Calculated properties

CuPSe [Pnma] / r²SCAN-L (remark: doubtful: it includes the strain energy of another functional's geometry) / E_form: -0.2 eV per atom